DFT results

[ωB97M-V/SMD//B3LYP-D4] the aqueous cleavage of the Si-O bond of SiH3-OH by HF, 3 further explicit waters, etchant at 1 mol/L, associative path (remark: this method missed its lab check; no saddle was found, so a constrained structure stands in for it): electronic energy of the third transition state relative to the separated reactants (Si-O breaks) = -32.0 kJ/mol
[PBEsol ΔSCF on r2SCAN+rVV10 geometries] α-cristobalite SiO₂(101) surface with 4.9 single silanol groups per nm², O atom (in C6H19BHfN3O2; bonded to H and B; accepting an H bond from O) of the adsorbed product of the step B-O-H* + Hf(NMe2)4 → B-O-Hf(NMe2)3* + HNMe2 (earlier: BCl3 binds at O-H and loses Cl as HCl, then H2O replaces the grafted group's Cl with OH, releasing HCl (twice)), θ = 0.61 nm⁻² (remark: not checked against measurements; the product may have lower forms): core-level O 1s binding-energy shift (relative to O bonded to 2 H in gaseous H2O) = -1.08 eV
[transition-state theory on rev-vdW-DF2//r2SCAN+rVV10] wurtzite CoO(0001) with 5.7 bridging OH per nm² (a model of cobalt's native oxide), tetrakis(dimethylamido)hafnium adsorbed on a full inhibitor layer of acetic acid (bound by AcOH + OH* → C2H3O2* + H2O; 5.7 per nm²), less one molecule per cell,, 1.40 nm² cell, gas at 10 Pa (remark: not checked against measurements; this method nearly closes the oxide's gap; with estimated vibrations): log10 of the equilibrium fractional coverage by the intact molecule, ignoring reactions (250 °C) = -9.4
[HSE06 ΔSCF on r2SCAN+rVV10 geometries] amorphous HfO2 with 6.7 OH per nm², N atom (bonded to 2 C and Hf; one of 2 alike) of intact adsorbed Hf(NMe2)4, coverage 0.84 per nm² (remark: not checked against measurements; one small patch, and a learned potential made the glass; at best metastable, as a reacted form is lower; a bond of the surface opens): core-level N 1s binding-energy shift (relative to N bonded to 2 C and Hf in gaseous Hf(NMe2)4) = -0.75 eV
[LAK] Si on Hf's site in a stack of amorphous HfO2 and amorphous SiO2 between TiN(001) electrodes with 1.7 more O per nm², 3.4 Å from the electrode's outer plane at interface 1 (with the amorphous HfO2), in the amorphous HfO2, at a site bonded to 1 N + 6 O, 8.6×10¹³ per cm² (remark: one site in one model; not checked against measurements): formation energy at the electrode's Fermi level (against Si and hcp Hf) = 3.19 eV
[RPBE + transition-state theory with r2SCAN vibrations] Pt₂Si [I4/mmm, no. 139], 0.2 at% Pt above stoichiometry (remark: the same calculation in r2SCAN missed its lab check on diffusion in compounds; a lower path may exist): Arrhenius activation energy at 300 °C of the net-transport (not tracer) diffusivity of Si (in the basal plane) = 2.49 eV, log10 of the net-transport (not tracer) diffusivity of Si in cm²/s at 100 °C (in the basal plane) = -36.5, log10 of the net-transport (not tracer) diffusivity of Si in cm²/s at 300 °C (in the basal plane) = -24.8, log10 of the net-transport (not tracer) diffusivity of Si in cm²/s at 400 °C (in the basal plane) = -21.5
[r2SCAN] asymmetric 52.2° grain boundary (5 -11 3)/(-5 -9 7) (Σ31) in L12 Al3Sc (remark: not checked against measurements): grain boundary energy = 1.06 J/m²
[r2SCAN+rVV10] a single Cu adatom at an A step (with a square microfacet), with In in every second site of its edge, of Cu(111) (remark: the adatom is metastable, as it's lower once it enters or rearranges the surface; the added element's arrangement is assumed): energy at the step's foot relative to the terrace = -0.704 eV
[HSE06 on r2SCAN+rVV10 geometries] polar orthorhombic Hf₀.₅Zr₀.₅O₂ (space group 29) with cation-site Sc at 12.5% and compensating O vacancies on 3.12% of the O sublattice, (111) growth plane, -2% biaxial strain, disorder represented by a single quasi-random Hf₁₄Zr₁₄Sc₄O₆₂ supercell (remark: not checked against measurements; the polar phase is strongly distorted): calculated band gap (counting any defect levels) = 5.32 eV
[CCSD(T)//PBE0-D3(BJ)] the gas-phase reaction Al(CH3CH(CH2)CH3)2Cl → AlCl + CH3CH(CH3)CH2CH2CH(CH3)CH3 (remark: not checked against measurements): reaction enthalpy at 298 K = 87.9 kJ/mol
[r2SCAN] amorphous 1:1:2 indium-gallium-zinc oxide, H atom (of a hydroxyl; nearest O at 0.966 and 2.76 Å; its O has Ga at 1.89 Å (which has 4 O), Zn at 2.16 Å (3 O), In at 2.50 Å (6 O)) at interstitial H (charge -1; as a hydroxyl; nearest metals Ga at 2.5 Å, Zn at 2.8 Å, In at 2.9 Å, Ga at 3.0 Å and Zn at 3.3 Å) (remark: such values missed their lab check, which had only other elements; a learned potential made the glass; metals trap two of the electrons, and in HSE06 such forms are almost never as stable as charge +1; includes a lasting rearrangement of the glass): quadrupole coupling C_Q of ²H = 0.300 MHz, field-gradient asymmetry η = 0.05
[transition-state theory on rev-vdW-DF2//r2SCAN+rVV10] bare (0001) face of ruthenium, reaction [C7H5O]* + HfCp(NMe2)3 → NMe2* + [C7H5O]Hf(C5H5)(NMe2)2* (HfCp(NMe2)3 = (cyclopentadienyl)tris(dimethylamido)hafnium) at a full inhibitor layer of benzaldehyde (bound by benzaldehyde → C7H5O* + ½ H2; 2.5 per nm²), in-plane cell area 1.57 nm², pressure of the gas 10 Pa (remark: not checked against measurements; a higher saddle may lie on the way; a surface atom is drawn up, over an unknown barrier; from a constrained structure, not a true saddle; with estimated vibrations): log10 of the rate constant of the reaction from the adsorbed state in s⁻¹ (250 °C) = -12.6
[optB88-vdW//rev-vdW-DF2] reaction Ti(N(CH3)2)2(NH2)* → Ti(N(CH3)2)(NH2)* + N(CH3)2* on N/Ti-terminated TiN(100) (remark: this method puts whole depositions too far uphill): reaction energy (each species adsorbed separately) = 0.80 eV
[RPBE//rev-vdW-DF2] SiClOCH₃* on Si-terminated TaSi₂(101̄2) (remark: the same calculation in rev-vdW-DF2 missed its lab check): formation energy (against CH4(g), H2O(g), SiH4(g), HCl(g) and H2(g)) = 0.01 eV
[LAK on r2SCAN geometries] amorphous In-Ga-Zn oxide (In:Ga:Zn = 2:1:2), Zn atom (bonded to 5 O; 3.76 Å from the defect) at an O vacancy holding one H (charge -1; as H on metal; the missing O was bonded to 1 In, 1 Ga and 1 Zn; nearest metals Ga at 1.9 Å, Zn at 1.9 Å, In at 2.2 Å, In at 3.5 Å and Ga at 3.5 Å) (remark: such values missed their lab check; a learned potential made the glass; it may ionize in a larger cell; metals trap two of the electrons, and in HSE06 such forms are almost never as stable as charge +1): quadrupole coupling C_Q of ⁶⁷Zn = -5.6 MHz
[transition-state theory on optB88-vdW//r2SCAN+rVV10] bare tetragonal W2N(001), of the β-Mo2N type, reaction RuO4 → RuO3* + O*, in-plane cell area 1.46 nm², pressure of the gas 10 Pa (remark: r2SCAN+rVV10 missed its lab check on sticking probabilities; a higher saddle may lie on the way; a structure isn't fully relaxed; its electronic state is in doubt; other bonds change too; the product is barely a minimum; the saddle may be that of another motion; the slab has a lower form): log10 of the reverse rate constant in s⁻¹ (250 °C) = 12.4
[HSE06 on r2SCAN+rVV10 geometries] wurtzite Al0.75Sc0.25N with Ga on 8.33% of the cation sites, (0001) film at -2% biaxial strain, one quasi-random Al32Sc12Ga4N48 cell, uniform polarization reversal through the layered hexagonal structure (remark: not checked against measurements): switching barrier = 460.2 meV per formula unit
[r2SCAN+rVV10] Si₄₀C₄₄H₆₀ model of a-SiC:H at 42 at% H, one H2O molecule, most favorable site in one cell, center to nearest glass atom 2.37 Å before insertion, shortest contact after insertion 1.56 Å for H–H, no thermal motion (remark: the glass is a bond-switching model): Bader charge of the molecule = -0.05 e, longest bond length in the molecule = 0.974 Å, largest displacement of an atom of the glass = 0.12 Å, strain energy of the glass = 0.04 eV
[r2SCAN+rVV10] freestanding (111)-oriented nonpolar Pbcn Hf₀.₅Zr₀.₅O₂ thin film with a thickness of 5 cation layers, indexing cell: 4.9 × 5.7 × 5.2 Å, cation order: alternating Hf/Zr planes, H₂O coverage: 2 per 48 Å² cell on each face (remark: not checked against measurements; sensitive to the arrangement of H): mean bond length of OH bound to 2 cations (at the face with the lower vacuum level) = 2.15 Å, mean Bader charge of OH bound to 2 cations (at the face with the lower vacuum level) = -0.68 e, mean bond length of H2O bound to 1 cation (at the face with the lower vacuum level) = 2.22 Å, mean Bader charge of H2O bound to 1 cation (at the face with the lower vacuum level) = 0.01 e
[r2SCAN-D4/SMD//B3LYP-D4] B–N hydrolysis (cluster: B(OH)₂-NHSiH₃, model for: SiBN, reagent and solvent: water), alt. to lowest path found, associative mechanism, pure H₂O, 3 additional explicit H₂O (remark: this method missed its lab check): Gibbs energy barrier at 25 °C (largest rise from the reactants or any minimum reached first) = 70.1 kJ/mol
[r2SCAN] near-interface O vacancy at Al₂O₃ on cation-terminated In₀.₅Ga₀.₅As(001), 0.8 Å into the amorphous Al2O3 from interface 2, the lower cation-terminated (001) face of In0.5Ga0.5As against Al2O3, at a site bonded to 1 Al + 1 Ga + 1 In, Fermi level at the VBM of In0.5Ga0.5As, against O2 molecules (remark: one site in one model; includes a wider rearrangement of the stack; a lower structure may be missing; not checked against measurements): formation energy (charge +2) = 4.88 eV
[ωB97M-V/C-PCM//B3LYP-D4] reaction of Si(OH)₃(NH₂) with H₃PO₄ in aqueous solution to form NH₃ and Si(OH)₃(OP(O)(OH)₂), solutes in molecular (undissociated) form, 1 M in pure water, implicit solvation only (remark: checked against only a few measurements): Gibbs energy of reaction at 25 °C = -44.4 kJ/mol
[r2SCAN+rVV10//rev-vdW-DF2] the reaction cyclo[CH(SiCl3)CHCHCHCH]* → (Cp)* + SiCl3* on Co/Si-terminated CoSi(100) (remark: not checked against measurements; the slab's lower magnetic state isn't used): reaction energy (each species adsorbed separately) = -0.89 eV
[r2SCAN-D4//PBE0-D3(BJ)] gas-phase reaction MgCl(NiPr2) → MgCl + NiPr2 (remark: not checked against measurements): bond dissociation enthalpy at 298 K = 273.5 kJ/mol
[ωB97M-V//ωB97X-D3(BJ)] the gas-phase dissociative ionization e⁻ + SiMe3(NHSiMe3) → SiMe2(NHSiMe3)⁺ + CH3 + 2 e⁻ (remark: not checked against measurements): thermochemical threshold energy at 0 K = 9.30 eV
[transition-state theory with Eckart tunneling on PBE0-D3(BJ)//ωB97X-D3(BJ)] gas-phase protolysis Rh(cod)Cp + HI → Rh(cod)I + CpH, cod: 1,5-cyclooctadiene (remark: the same calculation in ωB97M-V missed its lab check on rates): log10 of the rate constant in cm³ molecule⁻¹ s⁻¹ (100 °C, high-pressure limit) = -18.7, log10 of the rate constant in cm³ molecule⁻¹ s⁻¹ (200 °C, high-pressure limit) = -17.7, log10 of the rate constant in cm³ molecule⁻¹ s⁻¹ (300 °C, high-pressure limit) = -17.0, log10 of the rate constant in cm³ molecule⁻¹ s⁻¹ (400 °C, high-pressure limit) = -16.5
[LAK on r2SCAN geometries] amorphous InZnO_x (In/Zn = 1/1), O atom (bonded to 1 In and 3 Zn; 3.27 Å from the defect) at an O vacancy (charge +2; the missing O was bonded to 2 In and 2 Zn; nearest metals Zn at 2.1 Å, In at 2.3 Å, In at 2.5 Å, Zn at 3.0 Å and Zn at 3.1 Å) (remark: such values missed their lab check; a learned potential made the glass): quadrupole coupling C_Q of ¹⁷O = 2.71 MHz
[r2SCAN ΔSCF] amorphous Ga-Zn oxide (Ga:Zn = 5:1), O atom (of those within 4 Å) whose 1s level changes most at an O vacancy holding one H (charge -1; with two electrons trapped on metals) (remark: not checked against measurements; a learned potential made the glass; most sites are probably less stable than at charge +1): scatter (1σ) of the core-level O 1s binding-energy shift (over 6 sites) = 0.54 eV
[ωB97M-V/SMD//B3LYP-D4] Cl⁻-mediated splitting of Al(OH)₂(H₂O)-NHAl(OH)₂(H₂O) (AlN model cluster) at its Al–N bond under aqueous conditions, 3 additional explicit water molecules, 1 M etchant, pathway in which the metal first binds the incoming group (remark: this method missed its lab check; includes the metal's uptake of water; the metal may hold too few waters; forms with a further bridge, which can be much lower, were left out): Gibbs energy of the reactant complex relative to the separated reactants (25 °C) = 0.7 kJ/mol, Gibbs energy of the intermediate relative to the separated reactants (with the bond whole and a new group other than water on the metal, 25 °C) = 12.0 kJ/mol, Gibbs energy of the second transition state relative to the separated reactants (Al-N breaks, 25 °C) = 53.3 kJ/mol, Gibbs energy of the product complex relative to the separated reactants (25 °C) = -21.6 kJ/mol
[r2SCAN+rVV10] free-standing (110)-oriented anatase TiO₂ film (I41/amd, 12 cation layers thick), surface loading of 1 H₂O for every 25 Å² of each face (remark: not checked against measurements): change from the bulk in the spacing between cation layers 1 and 2 (counted from the surface, mean of both faces) = -10.3 %, change from the bulk in the spacing between cation layers 2 and 3 (counted from the surface, mean of both faces) = 5.2 %, change from the bulk in the spacing between cation layers 3 and 4 (counted from the surface, mean of both faces) = -3.8 %, change from the bulk in the spacing between cation layers 4 and 5 (counted from the surface, mean of both faces) = 2.9 %, change from the bulk in the spacing between cation layers 5 and 6 (counted from the surface, mean of both faces) = -2.6 %, change from the bulk in the spacing between cation layers 6 and 7 (counted from the surface, mean of both faces) = 2.4 %
[ωB97M-V/SMD//B3LYP-D4 with no outer waters] aqueous species VO₂(C₄H₆O₆)(H₂O)₃⁺, distorted octahedral, singlet, ligand bound by 1 carboxyl O, protonated at alcohol O ×2 and carboxyl O ×2; ligand, in any protonation state: L-tartrate: intrinsic atomic orbital charge on V = 1.39 e, intrinsic atomic orbital charge on the L-tartrate ligand = 0.19 e, mean intrinsic atomic orbital charge per oxo ligand = -0.54 e, mean intrinsic atomic orbital charge per water ligand = 0.17 e, intrinsic atomic orbital charge on the most positive H = 0.450 e
[G₀W₀@r2SCAN + r2SCAN relaxation energies] tetragonal ZrO₂, Se_O (remark: the host's gap may be too narrow; the carriers probably lie mostly on the host's atoms; not converged with the cell's size; not checked against measurements): transition level above valence band (+2/0) = 2.75 eV